DFT results

1. In4TeSe3 (R3m): an optimally tuned hybrid (PBE-based, with a spin-orbit correction) theoretical difference between the minimum direct gap and the fundamental gap with the optimally tuned hybrid functional 0.00 eV
2. LaSiC6 (P6/mmm), orbitals: C La Si: r2SCAN+D4 Si p contribution to the monolayer DOS at the Fermi level 12 %
3. Cu2GeTe3(001) surface (Cc, No. 9): r2SCAN+rVV10 surface energy 0.44 J m⁻²
4. CdZn3In4Ge4N12 (P1): DFT-r2SCAN volume per atom 13.0 Å³/atom
5. K3Au3Br8 (potassium gold bromide) (C2/c, No. 15): r2SCAN+rVV10 net spin moment 0.00 μ_B/atom
6. LiMgMnIn12Al2As16(010) surface (Fmm2, No. 42): RPBE E_ads(H) from RPBE -0.40 eV, OH adsorption energy using the revised PBE functional of Hammer, Hansen and Nørskov -0.82 eV, RPBE-calculated ΔE_ads(H) − ΔE_ads(OH) 0.43 eV
7. Zn4BeS5 (zinc beryllium sulfide) (I-4m2, No. 119): DFT-r2SCAN DOS effective mass of electrons m_de 0.24 m₀, m*_DOS,h 1.50 m₀, smallest splitting between the lowest and next conduction bands near the conduction band minimum 0.37 eV, smallest principal value of the conduction-band effective mass tensor 0.24 m₀, electron effective mass in the heaviest direction 0.28 m₀, absolute CBM offset between spin channels 0.00 eV
8. intermetallic Mg3Ag5 (P-4m2, No. 115): DFT (LDA) volume per atom 16.6 Å³/atom
9. Ru: DFT-r2SCAN formation energy per atom 0.00 eV atom⁻¹
10. La2Si2O7(31-1) surface (C2/m, No. 12): DFT-r2SCAN ionization potential (IP) 5.33 eV
11. AgSb2O6 (C2/m, No. 12): DFT-r2SCAN shear elastic modulus 41 GPa, tensile modulus 110 GPa
12. Sc3Zr6C8 (R3): DFT-r2SCAN shear elastic modulus 134 GPa, tensile modulus 319 GPa
13. TaGe2 (tantalum germanide) (P6222, No. 180), (11-21)-oriented surface, slab: large: DFT-r2SCAN r²SCAN adsorption energy of F -2.06 eV
14. K12SiTe3F10 (Pmmm, No. 47): DFT-HSE06 net spin moment 0.00 μ_B/atom
15. TaNi7P2 (I4/mmm): DFT-r2SCAN crystallographic density D_x 9.16 g/cm³, energy relative to the most stable decomposition products 33 meV/atom, cohesive energy 5.16 eV atom⁻¹, electronic DOS g(E_F) 0.76 per eV per atom
16. ZrNi4Ge2 (zirconium nickel germanide) (P42/mnm, No. 136), (201)-oriented surface, nonmagnetic calculation: DFT (LDA) workfunction 4.78 eV